Computed values

At the PBEsol level, In2GeSiO7 (Cm) shows an a-axis length of 6.600 Å, a unit cell dimension b of 8.770 Å, a c of 4.848 Å, a theoretical density of 5.352 g/cc, a nearest-neighbor distance averaged over all atoms of 1.764 Å and a β angle of the conventional unit cell of 102.0 degrees.
At the PBE0@PBE level, KBiZr2O6 (Pmm2) (+2.4% uniaxial strain along [010]) shows a theoretical E_gap of 5.38 eV.
At the vdW-DF-cx level, GaBiAu2O4 (P-3m1) (remark: doubtful: it includes the strain energy of another functional's geometry) shows a formation energy per atom of -0.89 eV/atom.
According to r2SCAN, Sn2Zn2S3Se (P3m1) (on the lattice of Hg2Zn2S3Se) has a density of states within about 0.2 eV of the Fermi energy of 0.061 states/eV per atom.
According to HSE06+D3(BJ), Cs3Rb2Br2I3 (I4/mmm) has a theoretical minimum direct band gap of 4.812 eV.
At the HSE06 level, InSc2Y3N6 (P3m1) shows a theoretical E_gap of 1.44 eV.
According to GFN1-xTB (tight binding), In3GaP4 (R3m) (-1.6% biaxial strain in the (0001) plane) has a mean atomic volume of 24.8 Å³/atom.
According to SevenNet-0 (machine-learned potential), Ni4GeSi3 (R3) has a G_VRH of 24.00 GPa, an E_Hill of 68.82 GPa, a second-order elastic constant C11 of 216.6 GPa, a second-order elastic constant C12 of 156.5 GPa, a second-order elastic constant C13 of 153.1 GPa and a second-order elastic constant C33 of 199.4 GPa.
At the LDA level, TiSi (Cmmm) ((001)-plane biaxial strain: +1.5%) (remark: without LO-TO splitting) shows a highest-frequency Γ mode without LO–TO splitting of 367 cm⁻¹.
In the lab, unstrained GaInO3 (β-Ga2O3 type, C2/m) shows a band gap of 3.3 eV (approximate). According to PBE+D4, GaInO3 (R3c) ((10-10)-plane biaxial strain: -1%) has a theoretical minimum direct band gap of 1.847 eV.
According to PBEsol, ScYBN3 (P3m1) has a mean atomic volume of 10.2 Å³/atom.
At the r2SCAN level, CsSbP2O8 (P-3) (uniaxial strain ∥ [0001]: +0.8%) shows an electron effective mass m* of 1.06 m_0.
According to MS2, ZnCdO2 (P-6m2) (lattice parameters set to MgZnO2 values) has a theoretical E_gap of 0.00 eV.
According to PET-MAD-S 1.6 (machine-learned potential), Ta3V2C5 (C2/m) has a mean atomic volume of 10.3 Å³/atom.
According to r2SCAN, CdLi2Ge (Fm-3m) has a density of states within about 0.2 eV of the Fermi energy of 0.323 states/eV per atom and an average Fermi velocity of 8.627 10⁵ m/s.
At the r2SCAN level, NbSSe (R3m) shows a density of states within about 0.2 eV of the Fermi energy of 0.910 states/eV per atom and an average Fermi velocity of 2.236 10⁵ m/s.